{"compound": "the gas-phase reaction Rh(hfac)3 → Rh(hfac)2 + hfac", "system": "hfac: hexafluoroacetylacetonato", "method": "ωB97M-V//PBE0-D3(BJ)", "remark": "not checked against measurements", "bond dissociation enthalpy (BDE) at 298 K [kJ mol⁻¹]": 293.9, "Gibbs free energy of reaction at 298 K and 1 bar [kJ mol⁻¹]": 220, "Gibbs free energy of reaction at 500 K and 1 bar [kJ mol⁻¹]": 168, "Gibbs free energy of reaction at 700 K and 1 bar [kJ mol⁻¹]": 117}
{"compound": "gas-phase reaction SiH3(SMe) → SiH3 + SMe", "method": "PBE0-D3(BJ)", "remark": "not checked against measurements", "bond dissociation enthalpy (BDE) at 298 K [kJ mol⁻¹]": 339.5, "entropy of reaction at 298 K and 1 bar [J/(mol K)]": 150}
{"compound": "gas-phase reaction ZnMe2(OMe2) → ZnMe2 + Me2O", "method": "PBE0-D3(BJ)", "remark": "not checked against measurements", "bond dissociation enthalpy (BDE) at 298 K [kJ mol⁻¹]": 21.5, "entropy of reaction at 298 K and 1 bar [J/(mol K)]": 136}
{"compound": "gas-phase reaction SnCl3(OiPr) → SnCl2(OiPr) + Cl", "method": "ωB97M-V//PBE0-D3(BJ)", "bond dissociation enthalpy (BDE) at 298 K [kJ mol⁻¹]": 354.3, "Gibbs free energy of reaction at 298 K and 1 bar [kJ mol⁻¹]": 312, "Gibbs free energy of reaction at 500 K and 1 bar [kJ mol⁻¹]": 283, "Gibbs free energy of reaction at 700 K and 1 bar [kJ mol⁻¹]": 253}
{"compound": "gas-phase reaction BCl2(acac) → BCl2 + acac", "system": "acac: acetylacetonato", "method": "PBE0-D3(BJ)", "remark": "not checked against measurements", "bond dissociation enthalpy (BDE) at 298 K [kJ mol⁻¹]": 550.1, "entropy of reaction at 298 K and 1 bar [J/(mol K)]": 218}
{"compound": "the gas-phase reaction Hf(NMe2)3(NiPr2) → Hf(NMe2)3 + NiPr2", "method": "PBE0-D3(BJ)", "remark": "not checked against measurements", "bond dissociation enthalpy (BDE) at 298 K [kJ mol⁻¹]": 376.2, "entropy of reaction at 298 K and 1 bar [J/(mol K)]": 205}
{"compound": "gas-phase reaction SiF3I → SiF2I + F", "method": "PBE0-D3(BJ)", "bond dissociation enthalpy (BDE) at 298 K [kJ mol⁻¹]": 626.1, "entropy of reaction at 298 K and 1 bar [J/(mol K)]": 156}
{"compound": "gas-phase reaction NbF4(NMe2) → NbF4 + NMe2", "method": "ωB97M-V//PBE0-D3(BJ)", "remark": "not checked against measurements", "bond dissociation enthalpy (BDE) at 298 K [kJ mol⁻¹]": 290.5, "Gibbs free energy of reaction at 298 K and 1 bar [kJ mol⁻¹]": 236, "Gibbs free energy of reaction at 500 K and 1 bar [kJ mol⁻¹]": 198, "Gibbs free energy of reaction at 700 K and 1 bar [kJ mol⁻¹]": 161}
{"compound": "gas-phase reaction CoCp(CO)2 → CoCp(CO) + CO", "method": "ωB97M-V//PBE0-D3(BJ)", "remark": "this method missed its lab check; may be wrong, to judge by measurements; unsure, as CCSD(T) disagrees", "bond dissociation enthalpy (BDE) at 298 K [kJ mol⁻¹]": 111.3, "Gibbs free energy of reaction at 298 K and 1 bar [kJ mol⁻¹]": 62, "Gibbs free energy of reaction at 500 K and 1 bar [kJ mol⁻¹]": 28, "Gibbs free energy of reaction at 700 K and 1 bar [kJ mol⁻¹]": -6}
{"compound": "gas-phase reaction Ag(hfac)(thf) → Ag(hfac) + THF", "system": "hfac: hexafluoroacetylacetonato, thf: tetrahydrofuran", "method": "CCSD(T)//PBE0-D3(BJ)", "remark": "not checked against measurements", "bond dissociation enthalpy (BDE) at 298 K [kJ mol⁻¹]": 84.8}
{"compound": "gas-phase reaction Si(NMe2)3(OiPr) → Si(NMe2)2(OiPr) + NMe2", "method": "ωB97M-V//PBE0-D3(BJ)", "remark": "not checked against measurements", "bond dissociation enthalpy (BDE) at 298 K [kJ mol⁻¹]": 429.1, "Gibbs free energy of reaction at 298 K and 1 bar [kJ mol⁻¹]": 366, "Gibbs free energy of reaction at 500 K and 1 bar [kJ mol⁻¹]": 323, "Gibbs free energy of reaction at 700 K and 1 bar [kJ mol⁻¹]": 281}
{"compound": "gas-phase reaction Ni(PF3)4 → Ni(PF3)3 + PF3", "method": "PBE0-D3(BJ)", "remark": "this method missed its lab check", "bond dissociation enthalpy (BDE) at 298 K [kJ mol⁻¹]": 151.9, "entropy of reaction at 298 K and 1 bar [J/(mol K)]": 221}
{"compound": "gas-phase reaction WOF4(thf) → WOF4 + THF", "system": "thf: tetrahydrofuran", "method": "ωB97M-V//PBE0-D3(BJ)", "remark": "this method missed its lab check", "bond dissociation enthalpy (BDE) at 298 K [kJ mol⁻¹]": 100.9, "Gibbs free energy of reaction at 298 K and 1 bar [kJ mol⁻¹]": 52, "Gibbs free energy of reaction at 500 K and 1 bar [kJ mol⁻¹]": 17, "Gibbs free energy of reaction at 700 K and 1 bar [kJ mol⁻¹]": -17}
{"compound": "gas-phase reaction BiBr → Bi + Br", "method": "PBE0-D3(BJ)", "remark": "not checked against measurements; spin-orbit coupling is treated only roughly", "bond dissociation enthalpy (BDE) at 298 K [kJ mol⁻¹]": 257.6, "entropy of reaction at 298 K and 1 bar [J/(mol K)]": 96}
{"compound": "the gas-phase reaction ZnClBr → ZnBr + Cl", "method": "ωB97M-V//PBE0-D3(BJ)", "bond dissociation enthalpy (BDE) at 298 K [kJ mol⁻¹]": 427.6, "Gibbs free energy of reaction at 298 K and 1 bar [kJ mol⁻¹]": 389, "Gibbs free energy of reaction at 500 K and 1 bar [kJ mol⁻¹]": 361, "Gibbs free energy of reaction at 700 K and 1 bar [kJ mol⁻¹]": 333}
{"compound": "gas-phase reaction La(iBu)3 → La(iBu)2 + iBu", "method": "ωB97M(2)//PBE0-D3(BJ)", "remark": "not checked against measurements", "bond dissociation enthalpy (BDE) at 298 K [kJ mol⁻¹]": 278.4}
{"compound": "gas-phase reaction Pd(acnac)2 → Pd(acnac) + acnac", "system": "acnac: 4-methylamino-3-penten-2-onato", "method": "ωB97M(2)//PBE0-D3(BJ)", "remark": "not checked against measurements", "bond dissociation enthalpy (BDE) at 298 K [kJ mol⁻¹]": 384.0}
{"compound": "gas-phase reaction InH(NMe2)2 → In(NMe2)2 + H", "method": "CCSD(T)//PBE0-D3(BJ)", "remark": "not checked against measurements; the program warned about an electronic state", "bond dissociation enthalpy (BDE) at 298 K [kJ mol⁻¹]": 293.7}
{"compound": "gas-phase reaction Li(dmae) → Li + dmae", "system": "dmae: 2-dimethylaminoethoxo", "method": "ωB97M-V//PBE0-D3(BJ)", "remark": "not checked against measurements", "bond dissociation enthalpy (BDE) at 298 K [kJ mol⁻¹]": 416.4, "Gibbs free energy of reaction at 298 K and 1 bar [kJ mol⁻¹]": 376, "Gibbs free energy of reaction at 500 K and 1 bar [kJ mol⁻¹]": 349, "Gibbs free energy of reaction at 700 K and 1 bar [kJ mol⁻¹]": 321}
{"compound": "gas-phase reaction VCl3(OSiMe3) → VCl3 + OSiMe3", "method": "CCSD(T)//PBE0-D3(BJ)", "remark": "not checked against measurements; the program warned about an electronic state", "bond dissociation enthalpy (BDE) at 298 K [kJ mol⁻¹]": 422.7}
{"compound": "gas-phase reaction Ge(thd)2 → Ge(thd) + thd", "system": "thd: 2,2,6,6-tetramethyl-3,5-heptanedionato", "method": "ωB97M(2)//PBE0-D3(BJ)", "remark": "not checked against measurements", "bond dissociation enthalpy (BDE) at 298 K [kJ mol⁻¹]": 370.0}
{"compound": "gas-phase reaction BMe2(OSiH3) → BMe2 + OSiH3", "method": "CCSD(T)//PBE0-D3(BJ)", "remark": "not checked against measurements", "bond dissociation enthalpy (BDE) at 298 K [kJ mol⁻¹]": 628.9}
{"compound": "the gas-phase reaction Te(OH)2 → Te(OH) + OH", "method": "ωB97M(2)//PBE0-D3(BJ)", "remark": "not checked against measurements", "bond dissociation enthalpy (BDE) at 298 K [kJ mol⁻¹]": 289.8}
{"compound": "gas-phase reaction GaMe2I → GaMe2 + I", "method": "PBE0-D3(BJ)", "remark": "not checked against measurements", "bond dissociation enthalpy (BDE) at 298 K [kJ mol⁻¹]": 328.6, "entropy of reaction at 298 K and 1 bar [J/(mol K)]": 129}
{"compound": "gas-phase reaction NbCl4(OiPr) → NbCl4 + OiPr", "method": "CCSD(T)//PBE0-D3(BJ)", "remark": "not checked against measurements", "bond dissociation enthalpy (BDE) at 298 K [kJ mol⁻¹]": 344.0}
{"compound": "gas-phase reaction PH2(tBu) → PH(tBu) + H", "method": "ωB97M(2)//PBE0-D3(BJ)", "bond dissociation enthalpy (BDE) at 298 K [kJ mol⁻¹]": 343.9}
{"compound": "gas-phase reaction In(MeCp) → In + MeCp", "method": "CCSD(T)//PBE0-D3(BJ)", "remark": "not checked against measurements; spin-orbit coupling is treated only roughly", "bond dissociation enthalpy (BDE) at 298 K [kJ mol⁻¹]": 303.1}
{"compound": "gas-phase reaction GaCl3(C2H4) → GaCl3 + C2H4", "method": "CCSD(T)//PBE0-D3(BJ)", "bond dissociation enthalpy (BDE) at 298 K [kJ mol⁻¹]": 41.0}
{"compound": "gas-phase reaction ZrBr(NMe2)3 → ZrBr(NMe2)2 + NMe2", "method": "r2SCAN-D4//PBE0-D3(BJ)", "remark": "not checked against measurements", "bond dissociation enthalpy (BDE) at 298 K [kJ mol⁻¹]": 355.3}
{"compound": "the gas-phase reaction CaF2 → CaF + F", "method": "r2SCAN-D4//PBE0-D3(BJ)", "remark": "not checked against measurements", "bond dissociation enthalpy (BDE) at 298 K [kJ mol⁻¹]": 586.4}
{"compound": "gas-phase reaction WCp2H2 → WCpH2 + Cp", "method": "ωB97M-V//PBE0-D3(BJ)", "remark": "not checked against measurements; unsure, as CCSD(T) disagrees; a ground state's spin is unsure", "bond dissociation enthalpy (BDE) at 298 K [kJ mol⁻¹]": 517.7, "Gibbs free energy of reaction at 298 K and 1 bar [kJ mol⁻¹]": 444, "Gibbs free energy of reaction at 500 K and 1 bar [kJ mol⁻¹]": 395, "Gibbs free energy of reaction at 700 K and 1 bar [kJ mol⁻¹]": 346}
{"compound": "gas-phase reaction Sb(SiMe3)Cl2 → SbCl2 + SiMe3", "method": "CCSD(T)//PBE0-D3(BJ)", "bond dissociation enthalpy (BDE) at 298 K [kJ mol⁻¹]": 248.9}